{"compound": "orthorhombic V6W5Mo", "space_group": "Immm", "method": "PET-MAD-S 1.6 (machine-learned potential)", "lowest optical phonon frequency at Γ (imaginary shown as negative) [cm^-1]": 118.7}
{"compound": "rhombohedral Cd3Zn2S2Se3", "space_group": "R3m", "method": "PET-MAD-S 1.6 (machine-learned potential)", "lowest optical phonon frequency at Γ (imaginary shown as negative) [cm^-1]": 26.85}
{"compound": "tetragonal MgCd4Se5", "space_group": "I-4", "method": "PBEsol", "lowest optical phonon frequency at Γ (imaginary shown as negative) [cm^-1]": 46.75}
{"compound": "CoNi2Te2", "space_group": "Ibam", "method": "PBEsol", "lowest optical phonon frequency at Γ (imaginary shown as negative) [cm^-1]": 16.51}
{"compound": "tetragonal Ti5RuFe4", "space_group": "P4/mmm", "method": "MACE-MPA-0 (machine-learned potential)", "lowest optical phonon frequency at Γ (imaginary shown as negative) [cm^-1]": 69.75}
{"compound": "hexagonal Sc3NiAl5", "space_group": "P-62m", "method": "SevenNet-l3i5 (machine-learned potential)", "lowest optical phonon frequency at Γ (imaginary shown as negative) [cm^-1]": 138.0}
{"compound": "orthorhombic Sc4CP2", "space_group": "Pbam", "method": "MACE-MPA-0 (machine-learned potential)", "lowest optical phonon frequency at Γ (imaginary shown as negative) [cm^-1]": 104.4}
{"compound": "orthorhombic ZrCuGa", "space_group": "Pnma", "method": "MACE-MPA-0 (machine-learned potential)", "lowest optical phonon frequency at Γ (imaginary shown as negative) [cm^-1]": 68.24}
{"compound": "trigonal Pd2Cu7", "space_group": "P-31m", "method": "PBEsol", "lowest optical phonon frequency at Γ (imaginary shown as negative) [cm^-1]": 92.97}
{"compound": "cubic TiTaMoIr", "space_group": "F-43m", "method": "PBEsol", "lowest optical phonon frequency at Γ (imaginary shown as negative) [cm^-1]": 162.5}
{"compound": "orthorhombic CaLa3Pt2", "space_group": "Pmc2_1", "method": "r2SCAN", "lowest optical phonon frequency at Γ (imaginary shown as negative) [cm^-1]": 36.71}
{"compound": "monoclinic FePd2Ni6", "space_group": "C2/m", "method": "MACE-MPA-0 (machine-learned potential)", "lowest optical phonon frequency at Γ (imaginary shown as negative) [cm^-1]": 129.8}